Calculations on the aqueous conversion of [Sn(H2PO4)(H2O)4]⁺ (roughly square pyramidal, singlet, ligand bound by 1 phosphoryl O, protonated at phosphoryl O ×2) to [Sn(H2PO4)(H2O)2]⁺ (trigonal pyramidal, singlet, ligand bound by 1 phosphoryl O, protonated at phosphoryl O ×2) (balanced by liquid water; ligand, in any protonation state: phosphate) with LC-ωPBE-D3(BJ)/SMD//B3LYP-D4 with no outer waters (remark: not checked against measurements) yield a standard Gibbs free energy change at 25 °C of 4.2 kJ mol⁻¹.
Calculations on the reaction [C4H10O3P]H* + HfCl4 → [C4H10O3P]HfCl3* + HCl at a full inhibitor layer of butylphosphonic acid (bound by BuPO3H2 + OH* → PC4H10O3* + H2O; 3.3 per nm²) on amorphous HfO2 surface with an OH density of 6.7 nm⁻² (1.19 nm² supercell) with HSE06-D3(BJ)//r²SCAN+rVV10 (remark: not checked against measurements; an unconfirmed saddle; one patch of a glass that a learned potential made) yield an ETS relative to the separated reactants of -0.82 eV and an activation energy from the adsorbed state of 0.54 eV.
With DFT (r2SCAN), we obtain for an O atom (neighbours Zn at 1.93 Å (which has 4 O), In at 2.01 Å (3 O), In at 2.12 Å (5 O); 2.68 Å from the defect) at an O vacancy (charge +1; the missing O was bonded to 3 In and 1 Zn; nearest metals In at 1.6 Å, In at 2.0 Å, In at 2.8 Å, Zn at 2.8 Å and Zn at 3.3 Å) in underdense amorphous InGaZnO4 of density 5.24 g/cm³ (remark: a learned potential made the glass; this form is never the stable one in HSE06) a local s spin magnetization inside the PAW sphere of 0.005 electrons and a p-projected spin density integrated over the atomic PAW sphere of 0.091 electrons.
Calculations on the gas-phase dissociative electron attachment e⁻ + SiMe(OSiH3) → Si(OSiH3) + CH3⁻ with CCSD(T)//ωB97X-D3(BJ) (remark: not checked against measurements) yield a thermodynamic threshold energy at 0 K of 3.10 eV.
Calculations on the decomposition of *CH2C(C)CH to *CH2CC and *CH on CN-modified Ru(0001) (CN coverage 3.9 nm⁻²) (surface cell area 1.02 nm²) with r²SCAN+rVV10//rev-vdW-DF2 (remark: the same calculation in rev-vdW-DF2 missed its lab check on clean surfaces' barriers) yield an energy barrier for the surface reaction from the adsorbed initial state of 0.75 eV and a change in transition-state energy from the clean surface, with both energies relative to the gas of 0.58 eV.
With HISS, we obtain for H interstitial near the o-Hf0.5Zr0.5O2(100)/a-SiO2 interface (2.8 Å inside a-SiO2 from interface 2, coordinated by 1 O (q = +1) or by 1 Si and 1 Zr (q = -1)) (remark: one site in one model; its depth differs with its charge; the same calculation in HSE06 missed its lab check) a trap level Et(+1/-1) referenced to EV of orthorhombic Hf0.5Zr0.5O2 of 4.36 eV.
With HISS, we obtain for complex of one oxygen vacancy and 2 hydrogen atoms near the a-Al2O3/a-InGaZn4O7 interface (within non-crystalline Al2O3, 5.2 Å from interface no. 1) (remark: one site in one model; a nearby site is lower; a lower state of another sort isn't counted; includes a wider rearrangement of the stack; a lower structure may be missing; the passivant doesn't stay bonded at the defect; an unsure charge correction; not checked against measurements) an energy change on passivation, atoms exchanged with H2 molecules, Fermi level at midgap of amorphous InGaZn4O7 (negative if exothermic) of -2.63 eV.
With PBE0-D3(BJ), we obtain for gaseous GaMe3(OMe2) a dipole moment of 3.37 D, a HOMO energy, E_HOMO of -6.85 eV, a calculated HOMO/LUMO gap, ΔEH-L of 6.50 eV, an E_ZPE of 496.1 kJ mol⁻¹, an entropy at 298 K and standard pressure of 472 J/(mol K) and a harmonic wavenumber of the strongest infrared band of 736 cm-1.
Calculations on the reaction Al(CH3)2Cl* → Al(CH3)2* + Cl* on Ni(111) with optB88-vdW//rev-vdW-DF2 (remark: the same calculation in rev-vdW-DF2 missed its lab check; a bond is so stretched that an adsorbate may be little more than its pieces; a pose with a barely broken bond is lower; the path may not begin at the reactant's pose; it probably has a faster way to split) yield an energy barrier for the surface reaction from the adsorbed initial state of 0.00 eV.
Calculations on the polar Pca2₁ phase of ZrO2 with 3.12 cat.% C (fully relaxed Zr31CO64 supercell, one special quasi-random structure) with r²SCAN+rVV10 yield a ⟨Z*⟩ of C of 2.54 e, a ⟨Z*⟩ of Zr of 5.35 e and a ⟨Z*⟩ of O of -2.63 e.
Calculations on the reaction F* + RuO4 → RuO4F* (bound by one of its O in the place of that F) on SiO2 (amorphous, 4.1 surface F per nm²) (1.45 nm² supercell) with r²SCAN+rVV10 (remark: not checked against measurements; one patch of a glass that a learned potential made; the product is barely a minimum; the slab has a lower form) yield a reaction energy from the separated reactants to the adsorbed products of 0.97 eV.
With r²SCAN+rVV10, we obtain for Ti-doped m-HfO2 (P21/c), 9.38 cat% Ti (fully relaxed Hf29Ti3O64 supercell, one special quasi-random structure) (remark: not checked against measurements) an average high-frequency dielectric constant ε∞ of 4.77.
With rev-vdW-DF2, we obtain for SiCl3F adsorbate on IrSi(011) with Si termination, indexed with axes b < a < c an internal F-Si bond length of the adsorbate of 1.59 Å and an internal Si-Cl bond length of the adsorbate of 2.03 Å.
With r²SCAN ΔSCF on r²SCAN+rVV10 geometries, we obtain for a C atom (bonded to 3 H and Ga; one of 2 alike) of intact adsorbed GaMe3 on clean NiSi(010) surface (indexed in Pnma with b as the shortest axis) (coverage 0.89 × 10¹⁴ cm⁻²) (remark: its lab check passed, but had no case like this; the thin slab distorts; the surface is metastable, as it has a lower form; at best metastable, as a reacted form is lower) an EB(C 1s) (EF = 0, calibrated to one experimental line) of 283.14 eV.
Calculations on polar orthorhombic HfO2 (No. 29) with Al on 12.5% of cation sites, filling adjacent cation planes perpendicular to the b axis one after another, and compensating vacancies on 3.12% of O sites (Hf28Al4O62 cell relaxed to zero stress, P reversal in 32 f.u., lowest-energy path obtained with no constraints imposed) with DFT (r2SCAN) (remark: not checked against measurements) yield an energy barrier to polarisation reversal, ΔEb of 20.8 meV per formula unit.
With r²SCAN-D4//ωB97X-D3(BJ), we obtain for gaseous AsOBr (name: bromooxoarsenic) (remark: not checked against measurements) an ionisation energy (vertical) of 10.50 eV, a first adiabatic ionization energy of 10.32 eV, a vertical EA of 1.56 eV, an AEA of 1.88 eV and a vertical photodetachment energy of the anion of 2.03 eV.
Calculations on P on N's site in wurtzite AlN (space group P63mc) (with the pure elements as reservoirs) with r²SCAN with HSE06 band edges (remark: not checked against measurements) yield an E_form (EF at midgap) of 4.54 eV and a favored charge state for the Fermi level at the gap center of 0.00 e.
With HSE06 (relaxed in HSE06), we obtain for an O vacancy in amorphous In-Ga oxide (In:Ga = 3:1) (remark: a learned potential made the glass; probably too shallow; leaves out levels buried in the valence band; some of its traps are shallow in r2SCAN, and may ionise in a larger cell) a standard deviation over sites of the occupied Kohn-Sham defect level, charge 0 of 0.27 eV.
With PBE0-D3(BJ)//ωB97X-D3(BJ), we obtain for gas-phase negative ion formation via e⁻ + HfFCl2 → HfFCl + Cl⁻ (remark: not checked against measurements) a thermodynamic threshold energy at 0 K of 1.74 eV.
With rev-vdW-DF2, we obtain for an adsorbed molybdenum cluster of 6 atoms on graphene (lowest-energy isomer identified, without surface reaction) (remark: the same calculation in r2SCAN+rVV10 missed its lab check) an energy per atom to break the cluster up completely into isolated adatoms on the surface of 3.54 eV, a ΔE per atom relative to bulk metal of 2.83 eV, a cluster binding energy per atom with respect to atoms in vacuum (> 0 if bound) of 3.93 eV, an E_4 + E_2 − EN (adsorbed clusters, N the total number of atoms) of 4.69 eV and an E_3 + E_3 − EN (adsorbed clusters, N the total number of atoms) of 5.23 eV.
Calculations on L21 Cu2TiIn (geometry optimized at the r²SCAN level) with PBEsol + Boltzmann transport with a constant relaxation time (remark: the same calculation in r2SCAN missed its lab check on Hall coefficients for a constant mean free path) yield an ordinary RH at 295 K (low-field limit, negative if electron-like) of -2.31 ×10⁻¹⁰ m³/C.
With optB88-vdW//PBE0-D3(BJ), we obtain for the gas-phase reaction Al(N(CH3)2)(C2H5)2 → AlH(N(CH3)2)(C2H5) + C2H4 (remark: the same calculation in ωB97M-V missed its lab check) a molar enthalpy of reaction at 298 K of 107.1 kJ mol⁻¹.
Calculations on an In atom (neighbours O at 2.12, 2.14, 2.15 and 2.31 Å; nearest metal Ga at 3.00 Å; 2.0 Å from the defect) with the most spin in its sphere at an O vacancy (charge +1; the missing O was bonded to 1 In and 3 Ga; nearest metals In at 2.0 Å, Ga at 2.1 Å, Ga at 2.2 Å, Ga at 2.4 Å and Ga at 3.1 Å) in amorphous In-Ga-O with In:Ga = 1:2 with HSE06 on r²SCAN geometries (remark: a learned potential made the glass; this form is never the stable one in HSE06) yield a local s spin magnetization inside the PAW sphere of 0.176 electrons, a p-projected spin density integrated over the atomic PAW sphere of 0.061 electrons and an on-site d spin population (PAW sphere) of 0.008 electrons.
With r²SCAN-D4//ωB97X-D3(BJ), we obtain for the gas-phase reaction Zr(N(CH3)2)4 + SiH3NHSiH3 → Zr(N(SiH3)2)(N(CH3)2)3 + HN(CH3)2 (second reactant: a molecular model of an imide bridge; surface modeled: silicon nitride) (remark: not checked against measurements) an enthalpic barrier at 298 K from infinitely separated reactants along the singlet reaction path of -14.2 kJ mol⁻¹.
Calculations on O2 adsorbed on an amorphous Si3N4 surface carrying 4.3 NH2 and 4.3 NH groups per nm² (coverage 0.86 per nm², reacted: split into O (on N) and O (on Si), 1 O-O bond opened) with ωB97M-V//r²SCAN+rVV10 (remark: not checked against measurements; one small patch, and a learned potential made the glass; the surface is metastable, as it has a lower form; other products may be lower) yield a reactive adsorption energy relative to the gas-phase molecule (negative = exothermic) of -0.17 eV.
Calculations on an O vacancy near the interface of amorphous Al2O3 on amorphous InGa3Zn2O8 (0.8 Å into the amorphous InGa3Zn2O8 from interface 2, total charge +2, reaction: H in the O vacancy + H on a nearby anion → the vacancy + H2) with DFT (r2SCAN) (remark: one path at one site in one model; the reactants have a lower arrangement; only H's modes are counted; not checked against measurements) yield a ΔZPE of the forward barrier for H of -0.087 eV, a ΔZPE of the forward barrier for D of -0.062 eV, a ZPE correction to the reverse activation energy (H) of -0.025 eV, a zero-point vibrational energy correction to the reverse activation barrier, deuterium isotope of -0.018 eV, a ΔE_ZPE (reaction, H) of -0.062 eV and a ΔE_ZPE (reaction, D) of -0.044 eV.
With rev-vdW-DF2, we obtain for gaseous Zr(C6H10NO2)2(OtBu)2 (C6H10NO2 has SMILES CC([O-])=CC(=O)N(C)C) (from the crystal with space group C2/c, 2 formula units per primitive cell, hypothetical packing copied from the Ti analogue) a dipole moment of 8.58 D, a lowest harmonic vibrational wavenumber of 12 cm-1 and an average Zr–O bond length of 2.101 Å.
With HSE06 (partly with r²SCAN force constants) + T-matrix and Boltzmann transport, we obtain for a Ta-for-Ga substitution (Ta_{Ga}) in α-Ga2O3 (charge state +2, free-carrier scattering neglected, defect concentration 1 × 10²⁰ cm⁻³, directionally averaged) (remark: the same calculation in r2SCAN missed its lab check on dopants that give free carriers; the defect's scattering is probably a little low) a loss of lattice thermal conductivity (LTC) at 300 K of 18 % and a 1/κ_defective − 1/κ_pristine at 300 K of 15 m K/kW.
With BEEF-vdW on rev-vdW-DF2 geometries, we obtain for an ordered monolayer of the carboxylic acid C13H26O2 (R-COOH → RCOO* + ½ H2, R = dodecyl) on Au(111) (clean surface) (3.92 molecules/nm², 2 per cell) (remark: not checked against measurements; without the herringbone reconstruction) an average reaction energy per adsorbate (uncoated surface and gas as reference, negative = favourable) of -0.02 eV and a substrate workfunction (WF) before SAM deposition of 5.39 eV.
Calculations on an ordered monolayer of the phosphonic acid C10H6F17O3P (R-PO(OH)2 → RPO3H* + ½ H2, R = 1H,1H,2H,2H-perfluorodecyl) on Mo(110) (clean surface) (3.58 molecules/nm², 1 per cell) with BEEF-vdW on rev-vdW-DF2 geometries (remark: not checked against measurements) yield an average reaction energy per adsorbate (uncoated surface and gas as reference, negative = favourable) of -3.17 eV and a substrate workfunction (WF) before SAM deposition of 4.79 eV.
Calculations on O vacancy with added N near the amorphous HfO2/amorphous In2O3 interface (within non-crystalline HfO2, 5.4 Å from interface no. 1) with hybrid DFT (HSE06) (remark: one site in one model; this method missed its lab check) yield an isotropic N-14 hyperfine coupling constant of the atom with the largest spin density, charge state +2 of 29.8 MHz.
Calculations on an interstitial Tc atom (Tc_{i}) in Si-I (charge +1, atom: Tc with 10 Si at 2.43 to 2.74 Å, part of the defect) with r²SCAN ΔSCF (remark: such values missed their lab check, which had only other elements; one k-point can split like atoms by about 0.3 eV) yield a Tc 3d initial-state CLS vs. Tc_Si (q = -1) of 1.87 eV.